Computed values

Task: estimate the r²SCAN result for Sc3Mg12Ag (P4/mmm).
Answer: elastic tensor component C11 60.8 GPa, elastic tensor component C12 38.4 GPa, elastic tensor component C13 41.1 GPa, elastic tensor component C33 55.3 GPa, elastic tensor component C44 46.2 GPa and elastic tensor component C66 38.3 GPa

Task: estimate the r²SCAN result for NiPt2Al4 (R-3m, no. 166).
Answer: elastic tensor component C11 262 GPa, elastic tensor component C12 139 GPa, elastic tensor component C13 108 GPa, elastic tensor component C33 270 GPa, elastic tensor component C44 47.6 GPa and elastic tensor component C14 -28.6 GPa